HSE06 hybrid DFT gives P on Si's site next to interstitial O in alpha-quartz SiO2 (P3221) (charge 0, spin 1/2, about C2 symmetry, nucleus: Si with 4 O at 1.61 to 1.62 Å, 3.2 Å from the atom with the most spin, mean of 2 alike) (remark: the isotropic part lacks core polarization) an eigenvalue of A(²⁹Si) closest to zero of 3.88 MHz, an intermediate-magnitude principal value of the ²⁹Si hyperfine tensor of 4.94 MHz and a ²⁹Si A-tensor eigenvalue of greatest magnitude of 5.53 MHz.